compound & space group & theory & result & observed \\
\hline
Sn5PoTe4 & No. 87 & r2SCAN+rVV10 & mass density 6.78 g/cm^3; energy above the convex hull of competing phases 2 meV/atom; E_coh 3.23 eV per atom & - \\
In2W3O12 & Pm & DFT (r2SCAN) & mass density 4.49 g/cm^3; energy above the convex hull of competing phases 62 meV/atom; E_coh 5.81 eV per atom & - \\
15R-zinc monosulfide & No. 160 & r2SCAN+rVV10 & mass density 4.18 g/cm^3; energy above the convex hull of competing phases -570 meV/atom; E_coh 3.35 eV per atom & ZnS (phase not stated): density = 4.1 g/cm³ (Ag-activated, small amount); ZnS (zinc blende, F-43m): cohesive energy = 609 kJ/mol, or 3.16 eV per atom \\
TaAu3 & No. 139 & r2SCAN+rVV10 & mass density 18.80 g/cm^3; energy above the convex hull of competing phases 99 meV/atom; E_coh 4.85 eV per atom; N(E_F) 0.35 per eV per atom & - \\